Simulation summary

Task: estimate the r2SCAN result for Pd₄AuIn₃ in No. 123.
Answer: per-atom electron population of the occupied Pd(4d) states 9.4, occupied Pd 4d band center relative to the Fermi level -3.13 eV, per-atom electron population of the occupied Au(5d) states 9.7, occupied Au 5d band center relative to the Fermi level -4.40 eV, per-atom electron population of the occupied In(5s) states 1.0 and occupied In 5s band center relative to the Fermi level -6.64 eV

Task: estimate the r2SCAN+rVV10 result for Rb₂CoPt₂Se₄ in No. 12.
Answer: shortest Co–Se bond length 2.36 Å, shortest Pt–Se bond length 2.47 Å and shortest Rb–Se bond length 3.51 Å